Simulation summary

Task: estimate the r2SCAN+rVV10//rev-vdW-DF2 result for Al(CH3)3* → Al(CH3)2* + CH3* on Mo(321) with 7.2 CH3/nm² preadsorbed (1.11 nm² cell) (remark: the same calculation in rev-vdW-DF2 missed its lab check on clean surfaces' barriers; it may split as it lands; the saddle has no imaginary mode on a rigid slab; the layer rearranges into a higher form than its reference, and a lower one may exist; the search may have missed a lower arrangement of the layer).
Answer: activation energy (Ea) relative to the adsorbed reactant state 0.71 eV

Q: What does optB88-vdW//rev-vdW-DF2 give for the reaction Ru(CH2CHCHCH2)(PhEt)* → Ru(cyclo[C(CHCH3)CHCHCHCHCH])(CH2CHCHCH2)* + H* on Ru(0001) precovered with 0.6 PhEt per nm² (1.59 nm² cell, PhEt: ethylbenzene) (remark: the same calculation in rev-vdW-DF2 missed its lab check on clean surfaces' barriers; a bond is so stretched that an adsorbate may be little more than its pieces; the barrier may be far too high, as the path may not begin at the reactant's lowest pose)?
A: The activation energy (Ea) relative to the adsorbed reactant state is 0.72 eV.

Task: estimate the optB88-vdW//rev-vdW-DF2 result for cyclo[CCH(O)CH2CH2CCHCH2CH2]* → cyclo[CCCH2CH2CCH(O)CH2CH2]* + H* on Ir(100) (remark: the same calculation in rev-vdW-DF2 missed its lab check).
Answer: activation energy (Ea) relative to the adsorbed reactant state 0.34 eV

Q: What does r2SCAN+rVV10//rev-vdW-DF2 give for decomposition of adsorbed Rh(CH2CHCH2)(CO)2 to adsorbed Rh(CO)2 and adsorbed CH2CHCH2 on Rh(111) with 7.9 preadsorbed O atoms per nm² (1.01 nm² cell) (remark: the same calculation in rev-vdW-DF2 missed its lab check on clean surfaces' barriers; the layer rearranges into a higher form than its reference, and a lower one may exist; the search may have missed a lower arrangement of the layer; DFT didn't follow the whole path; the slab's lower magnetic state isn't used)?
A: The activation energy (Ea) relative to the adsorbed reactant state is 1.73 eV, the ETS relative to the gas-phase reactant is -0.84 eV and the change in apparent activation energy relative to the clean surface, both measured from the gas phase is 2.44 eV.